First-principles data

Zn(C$_{2}$H$_{5}$)(acac) on Ni(111), acac: acetylacetonate; rev-vdW-DF2 (remark: some starts fell apart, so it may be short-lived); zero-point energy change on adsorption: -0.06 eV; net Bader charge on the adsorbate: -0.56 e; work function change on adsorption (one adsorbate per 1.32 nm²): -0.76 eV; highest harmonic wavenumber of the adsorbate: 3031 cm-1
Si–O bond scission by the F⁻ ion in water for the SiH$_{2}$(OH)–OSiH$_{3}$ cluster model of hydrogen silsesquioxane (HSQ), 3 further explicit waters, etchant at 1 mol/L, associative path; PBE0-D3(BJ)/SMD//B3LYP-D4 (remark: this method missed its lab check); Gibbs energy of the reactant complex relative to the separated reactants (25 °C): 21.9 kJ/mol; Gibbs energy of the first transition state relative to the separated reactants (Si-F forms, 25 °C): 46.3 kJ/mol; Gibbs energy of the intermediate relative to the separated reactants (adduct, 25 °C): 23.9 kJ/mol; Gibbs energy of the product complex relative to the separated reactants (25 °C): 34.8 kJ/mol
amorphous gallium-zinc oxide (1:5 Ga:Zn), O atom (bonded to 1 Ga and 3 Zn; 3.60 Å from the defect) at interstitial H (charge -1; as a hydroxyl; nearest metals Zn at 2.5 Å, Zn at 2.5 Å, Zn at 2.6 Å, Zn at 2.6 Å and Zn at 3.1 Å); LAK on r²SCAN geometries (remark: such values missed their lab check; a learned potential made the glass; metals trap two of the electrons, and in HSE06 such forms are almost never as stable as charge +1; includes a lasting rearrangement of the glass); quadrupole coupling C_Q of ¹⁷O: -2.58 MHz
SiO$_{2}$/Si(001) (model 3), O atom (bonded to 2 Si at 1.63 to 1.65 Å with an angle of 132°; 3.3 Å from the defect's centre; 1.7 Å into the amorphous SiO2 from the interface) at an O vacancy (charge 0; 0.4 Å into the Si from the interface) in a stack; HSE06 ΔSCF (remark: atoms' shifts narrowly missed their lab check; one small model of the interface); core-level O 1s binding-energy shift (relative to the same atom without the defect): 0.03 eV
the gas-phase reaction Ga(allyl)Me2 → GaMe2 + allyl; a collision-limit estimate on PBE0-D3(BJ) (remark: not checked against measurements); log10 of an upper bound on the high-pressure rate constant in s⁻¹ (200 °C): -8.0; log10 of an upper bound on the high-pressure rate constant in s⁻¹ (300 °C): -3.4; log10 of an upper bound on the high-pressure rate constant in s⁻¹ (400 °C): -0.1
interstitial H in amorphous InGaZnO4 of low density (4.75 g/cm³), charge +1, as a hydroxyl whose O is bonded to Ga at 1.87 Å, In at 2.19 Å, In at 2.60 Å, with the next O 1.71 Å from H; r²SCAN (remark: a learned potential made the glass; this method's wavenumbers just missed their lab check); harmonic O-H stretch wavenumber: 3170 cm-1; O-H bond length: 0.993 Å; Bader charge of H: 0.63 e
lutetium monosilicide [Cmcm], (001) top surface, current along [100], single crystal with fully diffuse surfaces; r²SCAN + a Boltzmann size-effect model (remark: not checked against measurements; its bulk resistivity comes from a calculation that missed its lab check); square-wire resistivity at 295 K (5 nm wide): 168 μΩ cm; square-wire resistivity at 295 K (10 nm wide): 108 μΩ cm; square-wire resistivity at 295 K (20 nm wide): 79.0 μΩ cm
the aqueous cleavage of the Si-Si bond of Si(OH)3-SiH2BH3⁻ (a cluster model of boron-doped silicon) by F⁻, 3 further explicit waters, etchant at 1 mol/L, associative path; ωB97M-V/C-PCM//B3LYP-D4 (remark: this method missed its lab check; the change with temperature is unreliable; continuum solvation is poor at so high a charge); log10 of the Eyring rate per bond in s⁻¹ (80 °C, 1 mol/L of etchant): -4.8